Calculated properties

Calculations on a single Ag adatom at a B step (with a triangular microfacet) of Al(111) with transition-state theory on PBEsol with r²SCAN+rVV10's prefactor (remark: the same calculation in r2SCAN+rVV10 missed its lab check on barriers; the prefactor is assumed, and may be tenfold off; only a scale, as the barrier is under 3 kT) yield a rate constant k(25 °C) per path for descent of the step by the exchange mechanism of 2.9e+11 s⁻¹, a rate constant k(100 °C) per path for descent of the step by the exchange mechanism of 3.9e+11 s⁻¹, a rate constant k(250 °C) per path for descent of the step by the exchange mechanism of 5.7e+11 s⁻¹ and a rate constant k(400 °C) per path for descent of the step by the exchange mechanism of 7e+11 s⁻¹.
With transition-state theory on r²SCAN+rVV10 with PBEsol's prefactor, we obtain for a single Ta atom adsorbed at the B step edge (triangular microfacet) of Pt(111) (remark: this method missed its lab check on barriers; the adatom is metastable, as it's lower once it enters or rearranges the surface; the slab's magnetism may be an artefact; the prefactor is assumed, and may be tenfold off; only a scale, as the barrier is under 3 kT) a rate constant k(100 °C) per path for descent of the step by the exchange mechanism of 2.9e+11 s⁻¹, a rate constant k(250 °C) per path for descent of the step by the exchange mechanism of 5.8e+11 s⁻¹ and a rate constant k(400 °C) per path for descent of the step by the exchange mechanism of 8.5e+11 s⁻¹.
With transition-state theory on RPBE with PBEsol's prefactor, we obtain for an isolated Ru adatom at the A-type step (square microfacet) of Ru(0001), with every third edge site occupied by Co (remark: the same calculation in r2SCAN+rVV10 missed its lab check on barriers; functionals disagree on its spin; the added element's arrangement is assumed; the prefactor is assumed, and may be tenfold off) a rate constant k(25 °C) per path for descent of the step by the exchange mechanism of 500 s⁻¹, a rate constant k(100 °C) per path for descent of the step by the exchange mechanism of 47000 s⁻¹, a rate constant k(250 °C) per path for descent of the step by the exchange mechanism of 8.6e+06 s⁻¹ and a rate constant k(400 °C) per path for descent of the step by the exchange mechanism of 1.5e+08 s⁻¹.
With transition-state theory on RPBE with PBEsol's prefactor, we obtain for a single Ag adatom at a B step (with a triangular microfacet) of Ti(0001) (remark: the same calculation in r2SCAN+rVV10 missed its lab check on barriers; the prefactor is assumed, and may be tenfold off) a rate constant k(25 °C) per path for descent of the step by the exchange mechanism of 4600 s⁻¹, a rate constant k(100 °C) per path for descent of the step by the exchange mechanism of 240000 s⁻¹, a rate constant k(250 °C) per path for descent of the step by the exchange mechanism of 2.1e+07 s⁻¹ and a rate constant k(400 °C) per path for descent of the step by the exchange mechanism of 2.5e+08 s⁻¹.
Calculations on a single Zr adatom at a type-A step edge (square microfacet) of Co(0001) with transition-state theory on RPBE (remark: the same calculation in r2SCAN+rVV10 missed its lab check on barriers; the prefactor is assumed, and may be tenfold off) yield a rate constant k(25 °C) per path for descent of the step by the exchange mechanism of 1.5e+07 s⁻¹, a rate constant k(100 °C) per path for descent of the step by the exchange mechanism of 1.6e+08 s⁻¹, a rate constant k(250 °C) per path for descent of the step by the exchange mechanism of 2.4e+09 s⁻¹ and a rate constant k(400 °C) per path for descent of the step by the exchange mechanism of 1.1e+10 s⁻¹.
With transition-state theory on RPBE, we obtain for a single Fe adatom at a close-packed step on vicinal Ni(100) (remark: the same calculation in r2SCAN+rVV10 missed its lab check on barriers; the prefactor is assumed, and may be tenfold off) a rate constant k(25 °C) per path for descent of the step by the exchange mechanism of 3.3 s⁻¹, a rate constant k(100 °C) per path for descent of the step by the exchange mechanism of 860 s⁻¹, a rate constant k(250 °C) per path for descent of the step by the exchange mechanism of 490000 s⁻¹ and a rate constant k(400 °C) per path for descent of the step by the exchange mechanism of 1.7e+07 s⁻¹.